Computed values

Rb3VO(CO3)(O2)2 [Cm], electrons; HSE06+SOC (remark: The electrons are so heavy that they may hop rather than move in bands, which the calculation assumes); maximum S²σ/τ at room temperature 4.3 ×10¹⁰ W/(m K² s); maximum S²σ/τ at 600 K 3.4 ×10¹⁰ W/(m K² s); maximum S²σ/τ at 900 K 2.6 ×10¹⁰ W/(m K² s)
LaAu<sub>3</sub>Sc<sub>4</sub>O<sub>12</sub> [Im-3, No. 204], at 300 K; r2SCAN meta-GGA; cubic-to-harmonic force ratio in percent at classical thermal displacements 15; Γ<sub>4ph</sub> as a percentage of Γ<sub>total</sub> for heat-carrying phonons 5; coherence contribution to lattice thermal conductivity in percent 3